Simulation summary

interstitial H near the interface of amorphous Al2O3 on ZnO(11-20) (2.7 Å into the amorphous Al2O3 from interface 1, bonded to 1 O at charge +1, bonded to 2 Al at charge -1) was studied in HISS (remark: one site in one model; a metastable level in HSE06; not converged with the cell's size; the same calculation in HSE06 missed its lab check), where its (0/-1) charge transition level above the VBM of ZnO equals 1.74 eV.